formula; symmetry; system; functional; remark; result
cadmium chloride; -; 2D form; DFT-LDA; -; calculated lowest direct band-gap energy E_dir 3.687 eV
K2SeBr6; Fm-3m; -; HSE06@PBE; -; calculated band gap 2.4 eV
rhombohedral ordered MgS0.5Te0.25Se0.25; R3m, No. 160; (2+2) SL; DFT (PBEsol); -; V/N 26 Å3/atom
Nb2Mo3W3; R-3m; 2 + 2 superlattice; r2SCAN meta-GGA; -; V/N 16 Å3/atom
Zr2SiGeO8; I-4; -; r2SCAN meta-GGA; doubtful: it includes the strain energy of another functional's geometry; formation energy -3.1 eV per atom
CsKSn2P2; P3m1; 1 + 1 superlattice; r2SCAN meta-GGA; -; formation energy -0.4 eV per atom
HfZrGeSiO8; I-4; 1 + 1 superlattice; rSCAN; doubtful; hole conductivity effective mass (directional harmonic mean) 1.533 m₀
Li2SrTaNbO7; I4mm; 1 + 1 superlattice; AM05; -; hole conductivity effective mass (directional harmonic mean) 1.562 m₀
tetragonal VNbO4; I-4m2, No. 119; -; r2SCAN meta-GGA; doubtful: it includes the strain energy of another functional's geometry; formation energy -2.8 eV per atom
trigonal ordered Hf0.5Zr0.5CrCN; P3m1, No. 156; (2+2) SL; MACE-MPA-0 (machine-learned potential); -; formation energy -0.4 eV per atom
tetragonal ordered AlSb0.5As0.5; P-4m2, No. 115; (2+2) SL; PET-OMAD-S (machine-learned potential); -; bulk modulus B 58 GPa
SnBiSbS4; -; sheet, two layers, turned 180°, S over a deeper S; DFT (PBE); -; calculated lowest direct band-gap energy E_dir 0.613 eV
trigonal TiTaNbC3; P3m1, No. 156; -; DFT (PBEsol); -; "density 9.306 g/cm3; mean NN distance 2.190 Å; lattice parameter a 3.115 Å; c-axis lattice parameter 7.599 Å; mean nearest-neighbour (NN) distance of titanium for a coordination number of 6 2.178 Å"
AlAsS2Se2; P-4; -; PBE+D3(BJ); -; "density 3.464 g/cm3; mean NN distance 2.290 Å; lattice parameter a 6.102 Å; c-axis lattice parameter 8.342 Å; mean nearest-neighbour (NN) distance of arsenic for a coordination number of 4 2.307 Å"
monoclinic ordered YAlSi0.5Ge0.5; C2/m, No. 12; (2+2) SL; DFT (PBE); -; V/N 20 Å3/atom
NbWCN; Pmm2; -; AM05; -; calculated band gap 0.0 eV
orthorhombic molybdenum tetraboride; Immm, No. 71; -; r2SCAN meta-GGA; -; formation energy -0.2 eV per atom
TiNbCo2Pt2Al2; Pmmm; 2 + 2 superlattice; DFT-LDA; doubtful: it includes the strain energy of another functional's geometry; formation energy -0.5 eV per atom
ZrSSe; -; 2D form, two monolayers stacked with a 180° twist, selenium above zirconium; DFT-LDA; -; interlayer binding energy of the bilayer 0.180 J/m²
tetragonal BaSrTiRuO6; P4mm, No. 99; (1+1) SL; TPSS; doubtful: it includes the strain energy of another functional's geometry; formation energy -2.5 eV per atom
trigonal Mg2Pt2TlHgSi2; P3m1, No. 156; (1+1) SL; DFT (PBE); -; density of states within about 0.4 eV of the Fermi energy 0.333 states/eV per atom
tetragonal ordered Mg0.5Cd0.5Te; P-4m2, No. 115; -; DFT (PBE); -; formation energy -0.7 eV per atom
trigonal HfSeS; P-3m1, No. 164; (4+4) SL; PBE+D3(BJ); -; V/N 23 Å3/atom
trigonal LiTi2O3; P-3m1, No. 164; -; revPBE; doubtful: the average over energy may be far from the value at the Fermi level itself, and can even change the other way; density of states within about 0.4 eV of the Fermi energy 0.346 states/eV per atom